Simulation summary

crystal; case; method; remark; result
bare Pt(111); ordered monolayer of the sulfonic acid C4H10O3S (R-SO3H → RSO3* + ½ H2, R = butyl); optB88-vdW on rev-vdW-DF2 geometries; "not checked against measurements; a small difference, which magnifies errors; at one density or more, includes a rearrangement of the surface"; "reaction energy per additional molecule as coverage goes from 3.75 to 4.28 nm⁻² (negative if favourable) -1.8 eV; reaction energy per additional molecule as coverage goes from 4.28 to 5.00 nm⁻² (negative if favourable) -0.4 eV"
clean Ta(110); ordered monolayer of the sulfonic acid C8H18O3S (R-SO3H → RSO3* + ½ H2, R = octyl); rev-vdW-DF2; "not checked against measurements; a small difference, which magnifies errors"; "reaction energy per additional molecule as coverage goes from 3.72 to 4.35 nm⁻² (negative if favourable) -3.1 eV; reaction energy per additional molecule as coverage goes from 4.35 to 5.21 nm⁻² (negative if favourable) -2.5 eV"
rutile TiO2, clean (110) surface; ordered monolayer of the carboxylic acid C8H8O2 (R-COOH → RCOO* + H*, R = benzyl, H* on a surface anion); r2SCAN+rVV10 on rev-vdW-DF2 geometries; "not checked against measurements; sensitive to the slab's thickness; a small difference, which magnifies errors; at one density or more, not every molecule is bonded to the surface; at one density or more, protons moved, so the layer isn't quite the equation's product"; reaction energy per additional molecule as coverage goes from 3.49 to 5.23 nm⁻² (negative if favourable) -0.7 eV
(0001) face of 4H-SiC fully covered with OH, one on each surface Si atom; ordered monolayer of the silanetriol C11H26O4Si (O-H* + R-Si(OH)3 → O-Si(OH)2R* + H2O, R = 11-hydroxyundecyl); BEEF-vdW on rev-vdW-DF2 geometries; "not checked against measurements; on the hexagonally stacked one of this polytype's two terraces; the silanes aren't cross-linked; a small difference, which magnifies errors"; "reaction energy per additional molecule as coverage goes from 3.49 to 4.07 nm⁻² (negative if favourable) -0.4 eV; reaction energy per additional molecule as coverage goes from 4.07 to 4.88 nm⁻² (negative if favourable) 3.0 eV"
uncoated beta-Ga2O3(010); ordered monolayer of the sulfonic acid C6H6O3S (R-SO3H → RSO3* + H*, R = phenyl, H* on a surface anion); r2SCAN+rVV10 on rev-vdW-DF2 geometries; "not checked against measurements; the uncoated surface has a lower, rebuilt form; a small difference, which magnifies errors"; "reaction energy per additional molecule as coverage goes from 1.46 to 2.91 nm⁻² (negative if favourable) -2.8 eV; reaction energy per additional molecule as coverage goes from 2.91 to 4.37 nm⁻² (negative if favourable) -2.5 eV"
rutile SnO2, clean (110) surface; ordered monolayer of the amine C18H39N (R-NH2 → RNH2*, R = octadecyl); optB88-vdW on rev-vdW-DF2 geometries; "not checked against measurements; sensitive to the slab's thickness; a small difference, which magnifies errors"; reaction energy per additional molecule as coverage goes from 2.33 to 3.11 nm⁻² (negative if favourable) -3.3 eV
bare monoclinic HfO2(001); ordered monolayer of the sulfonic acid C10H5F17O3S (R-SO3H → RSO3* + H*, R = 1H,1H,2H,2H-perfluorodecyl, H* on a surface anion); rev-vdW-DF2; "not checked against measurements; the surface may rebuild to a lower form; a small difference, which magnifies errors; at one density or more, includes a rearrangement of the surface"; "reaction energy per additional molecule as coverage goes from 1.90 to 2.53 nm⁻² (negative if favourable) -3.2 eV; reaction energy per additional molecule as coverage goes from 2.53 to 3.79 nm⁻² (negative if favourable) -3.4 eV"
adsorbate-free RuAl(110); ordered monolayer of the thiol C18H38S (R-SH → RS* + ½ H2, R = octadecyl); BEEF-vdW on rev-vdW-DF2 geometries; "not checked against measurements; r2SCAN+rVV10's magnetism here may be an artefact; a small difference, which magnifies errors"; "reaction energy per additional molecule as coverage goes from 3.19 to 3.99 nm⁻² (negative if favourable) -3.0 eV; reaction energy per additional molecule as coverage goes from 3.99 to 5.32 nm⁻² (negative if favourable) -1.3 eV"
adsorbate-free GaN(10-10); ordered monolayer of the carboxylic acid C9H18O2 (R-COOH → RCOO* + H*, R = octyl, H* on a surface anion); optB88-vdW on rev-vdW-DF2 geometries; "not checked against measurements; a small difference, which magnifies errors"; "reaction energy per additional molecule as coverage goes from 2.43 to 3.04 nm⁻² (negative if favourable) -4.5 eV; reaction energy per additional molecule as coverage goes from 3.04 to 4.06 nm⁻² (negative if favourable) -3.1 eV"
clean Nb(110); ordered monolayer of the thiol C18H38S (R-SH → RS* + ½ H2, R = octadecyl); optB88-vdW on rev-vdW-DF2 geometries; "not checked against measurements; a small difference, which magnifies errors"; "reaction energy per additional molecule as coverage goes from 3.72 to 4.34 nm⁻² (negative if favourable) -4.9 eV; reaction energy per additional molecule as coverage goes from 4.34 to 5.21 nm⁻² (negative if favourable) -4.0 eV"
clean Ti(0001); ordered monolayer of the phosphonic acid C12H27O3P (R-PO(OH)2 → RPO3H* + ½ H2, R = dodecyl); rev-vdW-DF2; "not checked against measurements; r2SCAN+rVV10's magnetism here may be an artefact; a small difference, which magnifies errors; at one density or more, a packing that reacted further is lower, so the layer may not last; at one density or more, without spin, though the layer may be magnetic"; reaction energy per additional molecule as coverage goes from 3.37 to 3.85 nm⁻² (negative if favourable) -4.2 eV
clean Co(0001); ordered monolayer of the phosphonic acid C11H26NO3P (R-PO(OH)2 → RPO3H* + ½ H2, R = 11-aminoundecyl); rev-vdW-DF2; "not checked against measurements; a small difference, which magnifies errors"; "reaction energy per additional molecule as coverage goes from 3.17 to 3.81 nm⁻² (negative if favourable) -2.3 eV; reaction energy per additional molecule as coverage goes from 3.81 to 4.76 nm⁻² (negative if favourable) -3.1 eV"
clean Ag(111); ordered monolayer of the phosphonic acid C12H27O3P (R-PO(OH)2 → RPO3* + H2, R = dodecyl); BEEF-vdW on rev-vdW-DF2 geometries; "not checked against measurements; a small difference, which magnifies errors"; "reaction energy per additional molecule as coverage goes from 3.47 to 3.97 nm⁻² (negative if favourable) 3.1 eV; reaction energy per additional molecule as coverage goes from 3.97 to 4.63 nm⁻² (negative if favourable) 1.5 eV"
hydroxylated wurtzite ZnO(0001), with 5.6 bridging OH per nm²; ordered monolayer of the aminosilane C12H29NSi (O-H* + R-SiMe2(NMe2) → O-SiMe2R* + HNMe2, R = octyl); BEEF-vdW on rev-vdW-DF2 geometries; "not checked against measurements; the polar slab has an unscreened field; a small difference, which magnifies errors"; reaction energy per additional molecule as coverage goes from 2.22 to 2.77 nm⁻² (negative if favourable) -0.8 eV
adsorbate-free TiN(100); ordered monolayer of the alcohol C18H38O (R-OH → RO* + ½ H2, R = octadecyl); optB88-vdW on rev-vdW-DF2 geometries; "not checked against measurements; a small difference, which magnifies errors"; "reaction energy per additional molecule as coverage goes from 3.20 to 3.74 nm⁻² (negative if favourable) -3.9 eV; reaction energy per additional molecule as coverage goes from 3.74 to 4.48 nm⁻² (negative if favourable) -3.6 eV"
adsorbate-free AlN(10-10); ordered monolayer of the carboxylic acid C19H38O2 (R-COOH → RCOO* + H*, R = octadecyl, H* on a surface anion); rev-vdW-DF2; "not checked against measurements; a small difference, which magnifies errors"; "reaction energy per additional molecule as coverage goes from 2.59 to 3.24 nm⁻² (negative if favourable) -6.1 eV; reaction energy per additional molecule as coverage goes from 3.24 to 4.32 nm⁻² (negative if favourable) -3.8 eV"
adsorbate-free RuO2(110); ordered monolayer of the sulfonic acid C12H26O3S (R-SO3H → RSO3* + H*, R = dodecyl, H* on a surface anion); optB88-vdW on rev-vdW-DF2 geometries; "not checked against measurements; r2SCAN+rVV10's magnetism here may be an artefact; a small difference, which magnifies errors; at one density or more, without spin, though the layer may be magnetic"; reaction energy per additional molecule as coverage goes from 2.55 to 3.40 nm⁻² (negative if favourable) -2.5 eV
bare tetragonal SrTiO3(001), TiO2-ended; ordered monolayer of the sulfonic acid C12H26O3S (R-SO3H → RSO3* + H*, R = dodecyl, H* on a surface anion); optB88-vdW on rev-vdW-DF2 geometries; "not checked against measurements; a small difference, which magnifies errors"; "reaction energy per additional molecule as coverage goes from 2.20 to 3.30 nm⁻² (negative if favourable) -4.6 eV; reaction energy per additional molecule as coverage goes from 3.30 to 4.95 nm⁻² (negative if favourable) -2.2 eV"
bare WC(0001), ending in W; ordered monolayer of the carboxylic acid C9H18O2 (R-COOH → RCOO* + ½ H2, R = octyl); rev-vdW-DF2; "not checked against measurements; a small difference, which magnifies errors; at one density or more, a carboxylate has bent over, and binds through its carbon too"; "reaction energy per additional molecule as coverage goes from 3.90 to 4.55 nm⁻² (negative if favourable) -3.1 eV; reaction energy per additional molecule as coverage goes from 4.55 to 5.47 nm⁻² (negative if favourable) -2.7 eV"
α-quartz SiO2(0001) with 9.7 geminal silanols per nm²; ordered monolayer of the aminosilane C11H19NSi (O-H* + R-SiMe2(NMe2) → O-SiMe2R* + HNMe2, R = benzyl); rev-vdW-DF2; "not checked against measurements; a small difference, which magnifies errors"; "reaction energy per additional molecule as coverage goes from 1.95 to 2.44 nm⁻² (negative if favourable) -1.0 eV; reaction energy per additional molecule as coverage goes from 2.44 to 3.25 nm⁻² (negative if favourable) 1.0 eV"
bare MgO(100); ordered monolayer of the sulfonic acid C12H26O3S (R-SO3H → RSO3* + H*, R = dodecyl, H* on a surface anion); r2SCAN+rVV10 on rev-vdW-DF2 geometries; "not checked against measurements; a small difference, which magnifies errors"; "reaction energy per additional molecule as coverage goes from 3.25 to 3.79 nm⁻² (negative if favourable) -1.5 eV; reaction energy per additional molecule as coverage goes from 3.79 to 4.55 nm⁻² (negative if favourable) -4.6 eV"
bare monoclinic WO3(001); ordered monolayer of the carboxylic acid C12H22O2 (R-COOH → RCOO* + H*, R = undec-10-enyl, H* on a surface anion); BEEF-vdW on rev-vdW-DF2 geometries; "not checked against measurements; a small difference, which magnifies errors; at one density or more, protons moved, so the layer isn't quite the equation's product"; reaction energy per additional molecule as coverage goes from 1.84 to 3.69 nm⁻² (negative if favourable) -1.5 eV
clean Al(111); ordered monolayer of the phosphonic acid C11H25O4P (R-PO(OH)2 → RPO3H* + ½ H2, R = 11-hydroxyundecyl); r2SCAN+rVV10 on rev-vdW-DF2 geometries; "not checked against measurements; a thicker slab binds a little more weakly; a small difference, which magnifies errors"; "reaction energy per additional molecule as coverage goes from 3.63 to 4.15 nm⁻² (negative if favourable) -3.5 eV; reaction energy per additional molecule as coverage goes from 4.15 to 4.84 nm⁻² (negative if favourable) -3.2 eV"
clean Rh(111); ordered monolayer of the thiol C6H5F9S (R-SH → RS* + ½ H2, R = 1H,1H,2H,2H-perfluorohexyl); BEEF-vdW on rev-vdW-DF2 geometries; "not checked against measurements; a small difference, which magnifies errors"; "reaction energy per additional molecule as coverage goes from 2.30 to 2.68 nm⁻² (negative if favourable) -2.8 eV; reaction energy per additional molecule as coverage goes from 2.68 to 3.22 nm⁻² (negative if favourable) -2.1 eV"
Ge(111), with one H on each top Ge atom; ordered monolayer of the alkene C14H28 (Ge-H* + R-CH=CH2 → Ge-CH2CH2R*, R = dodecyl); optB88-vdW on rev-vdW-DF2 geometries; "not checked against measurements; a small difference, which magnifies errors"; reaction energy per additional molecule as coverage goes from 3.61 to 4.81 nm⁻² (negative if favourable) -3.0 eV
bare Ir(111); ordered monolayer of the thiol C10H5F17S (R-SH → RS* + ½ H2, R = 1H,1H,2H,2H-perfluorodecyl); rev-vdW-DF2; "not checked against measurements; a thicker slab probably binds a little more strongly; a small difference, which magnifies errors"; "reaction energy per additional molecule as coverage goes from 2.24 to 2.62 nm⁻² (negative if favourable) -2.8 eV; reaction energy per additional molecule as coverage goes from 2.62 to 3.14 nm⁻² (negative if favourable) -2.1 eV"
rutile GeO2, clean (110) surface; ordered monolayer of the thiol C18H38S (R-SH → RS* + H*, R = octadecyl, H* on a surface anion); rev-vdW-DF2; "not checked against measurements; sensitive to the slab's thickness; a small difference, which magnifies errors"; reaction energy per additional molecule as coverage goes from 2.80 to 3.74 nm⁻² (negative if favourable) -2.1 eV
clean W(110); ordered monolayer of the phosphonic acid C11H23O3P (R-PO(OH)2 → RPO3H* + ½ H2, R = undec-10-enyl); BEEF-vdW on rev-vdW-DF2 geometries; "not checked against measurements; a small difference, which magnifies errors"; "reaction energy per additional molecule as coverage goes from 3.54 to 4.04 nm⁻² (negative if favourable) -2.8 eV; reaction energy per additional molecule as coverage goes from 4.04 to 4.72 nm⁻² (negative if favourable) -3.6 eV"